DFT results

At the DFT (r2SCAN) level, H<sub>i</sub> in cubic RuAl (Pm-3m) (most stable site, H next to 2 Ru and 2 Al) shows a shortest H-Ru distance of 1.68 Å, a shortest H-Al distance of 1.83 Å and a distance of H from the nearest ideal Ru site of 1.63 Å.